Crystal  Space group  Case  Method  Ground-state Bader charge of Zn [e]  Bader charge difference Δq of Zn (defective minus pristine crystal) [e]
InGaZnO4  P2/m, No. 10  H_i–N_O center, Ga and Zn ordered in rows, charge 0, on the O site with 2 Ga at 1.90 Å and 2 Zn at 1.99 to 2.34 Å, atom: Zn with 4 O at 1.95 to 2.29 Å and 1 N at 2.01 Å, 2.0 Å from the defect  r2SCAN  1.29  -0.04